r2SCAN meta-GGA gives rock-salt TiN (space group Fm-3m) (+2.4% uniaxial strain along [001]) a ρ0λ within the basal plane of 5.966 10⁻¹⁶ Ω m², a ρ × λ parallel to the c axis of 6.157 10⁻¹⁶ Ω m², an E_strain of 9.414 meV atom⁻¹ and a uniaxial stress σ (positive in tension) of 12.21 GPa.

revPBE predicts that Ca2N (dicalcium nitride) (space group R-3m, no. 166) (-0.75% equibiaxial strain in (0001)) has a ρ0λ within the basal plane of 22.26 10⁻¹⁶ Ω m², a ρ × λ parallel to the c axis of 298.6 10⁻¹⁶ Ω m², an E_strain of 1.104 meV atom⁻¹ and an average in-plane stress (σxx + σyy)/2 (tensile > 0) of -0.998 GPa.